Compound & Symmetry & System & Method & IP [eV] \\
\hline
orthorhombic antimony telluride & Pnma & freestanding sheet, 2 layers thick & r2SCAN+D3(BJ) & 4.70 \\